Q: What does AMSET without the carriers' screening of phonons (r2SCAN's bands fitted to HSE06's, with spin-orbit coupling) give for Mg3As2Te2Se4 in R-3m (temperature: 600, bands: hse06, carriers: electrons, doping: 19)?
A: The Seebeck coefficient calculated with AMSET at 600 K and an electron concentration of 10¹⁹ cm⁻³ is -372 μV/K, the (S²σ)_max (n-type, T = 600 K, AMSET) is 18.5 μW/(cm K²), the (S²σ)_max along the best-performing axis (n-type, T = 600 K, AMSET) is 26.9 μW/(cm K²), the n-type power factor anisotropy at 600 K (AMSET, best-axis peak over worst-axis value at the same doping) is 14.8 and the ZT at optimal n-type doping (T = 600 K, assumed κ<sub>L</sub>) is 0.65.